## Mg3CdS4 in P-43m, Tl substituting for Cd, 1 in 8
PBEsol results
remark: doubtful: the moment doesn't fit the electron count, so bands are partly filled on this k-mesh
total magnetic moment per cell: 0.750 μ_B
highest spin magnetic moment among all atomic sites: 0.155 μ_B

## cubic SrTiO3 in Pm-3m, Ir substituting for Ti, 1 in 8
PBEsol results
total magnetic moment per cell: 1 μ_B
highest spin magnetic moment among all atomic sites: 0.479 μ_B

## Rb6AlSb3 in P2_1/m, Si substituting for Al, substituted fraction x = 1/4
PBEsol results
remark: doubtful
total magnetic moment per cell: 0.499 μ_B
highest spin magnetic moment among all atomic sites: 0.093 μ_B

## Cu2MnSiS4 in I-42m, neutral Mn vacancy, 32 atoms per supercell
r2SCAN results
total magnetic moment per cell: 13 μ_B
highest spin magnetic moment among all atomic sites: 4.330 μ_B

## D022 titanium trialuminide, Mn substituting for Ti, substituted fraction x = 1/9
MS1 results
remark: doubtful
total magnetic moment per cell: 2.613 μ_B

## Sc4N2Se3 in C2/m, neutral Sc vacancy (11-fold site), 27 atoms per supercell
r2SCAN+rVV10 results
remark: doubtful
total magnetic moment per cell: 1.08 μ_B

## Hf2MnCo3 in R-3m, Ru substituting for Co, substituted fraction x = 1/12
r2SCAN results
remark: doubtful
total magnetic moment per cell: 21.62 μ_B

## PbVAsO6 in P312, neutral Li interstitial, 27 atoms per supercell
PBEsol results
remark: doubtful: the moment doesn't fit the electron count, so bands are partly filled on this k-mesh
total magnetic moment per cell: 0.778 μ_B
highest spin magnetic moment among all atomic sites: 0.207 μ_B

## X1-lutetium monosilicate, Nb substituting for Lu (site 2 of 2), substituted fraction x = 1/8
mBEEF results
total magnetic moment per cell: 1.999 μ_B
highest spin magnetic moment among all atomic sites: 1.500 μ_B

## AgCuAl2S4 in I-42m, Co substituting for Al, 1 in 8
r2SCAN results
remark: doubtful: the moment doesn't fit the electron count, so bands are partly filled on this k-mesh
total magnetic moment per cell: 3.111 μ_B
highest spin magnetic moment among all atomic sites: 2.380 μ_B

## gallium monoarsenide, Sb substituting for Ga, Sb doping level: 12.5%
r2SCAN results
remark: doubtful
total magnetic moment per cell: 0.130 μ_B
highest spin magnetic moment among all atomic sites: 0.022 μ_B

## RbGaBiH in P3m1, neutral H vacancy, 36 atoms per supercell
PBEsol results
remark: doubtful
total magnetic moment per cell: 0.500 μ_B
highest spin magnetic moment among all atomic sites: 0.095 μ_B

## CaLu2O4 in Fd-3m, neutral Lu vacancy, 28 atoms per supercell
HLE17 results
total magnetic moment per cell: 3 μ_B
highest spin magnetic moment among all atomic sites: 0.446 μ_B

## ordered Mg0.625Zn0.375O in P2/m, Li substituting for Mg (site 2 of 3), substituted fraction x = 1/10
r2SCAN results
total magnetic moment per cell: 0.941 μ_B
highest spin magnetic moment among all atomic sites: 0.103 μ_B

## ordered Sc0.625Al0.375N in P2/m, neutral Sc vacancy (site 2 of 4), 32 atoms per supercell
N12 results
remark: doubtful: the moment doesn't fit the electron count, so bands are partly filled on this k-mesh
total magnetic moment per cell: 0.542 μ_B
highest spin magnetic moment among all atomic sites: 0.111 μ_B

## ZnFePO5 in P-1, neutral Fe vacancy (site 1 of 2), 32 atoms per supercell
r2SCAN+rVV10 results
total magnetic moment per cell: 4 μ_B
highest spin magnetic moment among all atomic sites: 3.276 μ_B

## wurtzite ZnSe in P63mc, Sn substituting for Se, 1 in 18
LDA results
remark: doubtful
total magnetic moment per cell: 0.112 μ_B
highest spin magnetic moment among all atomic sites: 0.047 μ_B

## ordered W0.5Mo0.5S1.75Te0.25 in Pm, Fe substituting for Mo (next to 5 S and 1 Te), substituted fraction x = 1/4
r2SCAN+D3(BJ) results
total magnetic moment per cell: 2 μ_B
highest spin magnetic moment among all atomic sites: 2.533 μ_B

## Ga2Al4As3Sb3 in Pm, neutral As vacancy (site 2 of 3), 24 atoms per supercell
LDA results
remark: doubtful
total magnetic moment per cell: 0.001 μ_B
highest spin magnetic moment among all atomic sites: 0.000 μ_B

## CsCaMnCl6 in C2, I substituting for Cl (site 1 of 3), substituted fraction x = 1/18
r2SCAN results
total magnetic moment per cell: 12 μ_B
highest spin magnetic moment among all atomic sites: 3.857 μ_B

## LiMnSb in P4/nmm, Sn substituting for Sb, substituted fraction x = 1/8
HSE06 results
remark: doubtful
total magnetic moment per cell: 0.000 μ_B
highest spin magnetic moment among all atomic sites: 4.361 μ_B

## ScAlN2 in Pm, neutral Al vacancy (site 3 of 4), 32-atom cell
OFR2 results
remark: doubtful: the cell, or its vacuum, may be too small for this result
total magnetic moment per cell: 1 μ_B
highest spin magnetic moment among all atomic sites: 0.286 μ_B

## ordered In0.25Ga0.75Sb in Pm, neutral Sb vacancy (site 1 of 4), 32 atoms per supercell
LDA results
remark: doubtful
total magnetic moment per cell: 0.484 μ_B
highest spin magnetic moment among all atomic sites: 0.122 μ_B

## gallium monosulfide in R-3m, Li substituting for S, substituted fraction x = 1/14
LMBJ results
total magnetic moment per cell: 1 μ_B
highest spin magnetic moment among all atomic sites: 0.101 μ_B

## chromium(V) fluoride in C2/c, neutral F vacancy (site 3 of 3), 36 atoms per supercell
r2SCAN+rVV10 results
total magnetic moment per cell: 7 μ_B
highest spin magnetic moment among all atomic sites: 1.553 μ_B

## GaSe2, I substituting for Se (2-fold site) in a sheet, 1 in 48
HSEsol results
total magnetic moment per cell: 1 μ_B
highest spin magnetic moment among all atomic sites: 0.227 μ_B

## Sb4Se3Te3, Pb substituting for Sb (site 2 of 4) in a sheet, 1 in 8
HSE06 results
remark: doubtful
total magnetic moment per cell: 0.496 μ_B
highest spin magnetic moment among all atomic sites: 0.036 μ_B

## CdZn5O6 in Pm, Mn substituting for Zn (site 4 of 5), 1 in 10
M08-HX results
total magnetic moment per cell: 5 μ_B
highest spin magnetic moment among all atomic sites: 4.450 μ_B

## Rb4RhO5 in I4, Cl substituting for O (site 1 of 2), substituted fraction x = 1/15
N12 results
total magnetic moment per cell: 8 μ_B
highest spin magnetic moment among all atomic sites: 1.257 μ_B

## BaCdOSe in P6_3mc, Cu substituting for Cd, substituted fraction x = 1/8
vdW-DF2 results
total magnetic moment per cell: 0.999 μ_B
highest spin magnetic moment among all atomic sites: 0.355 μ_B

## Ba2TiO4 in P21/c, Bi substituting for Ba (8-fold site), 1 in 8
SOGGA results
total magnetic moment per cell: 0.999 μ_B
highest spin magnetic moment among all atomic sites: 0.372 μ_B

## AgCd2GaS4 in Pmn2_1, Cu substituting for Cd, substituted fraction x = 1/8
PBEsol results
remark: doubtful
total magnetic moment per cell: 0.212 μ_B
highest spin magnetic moment among all atomic sites: 0.057 μ_B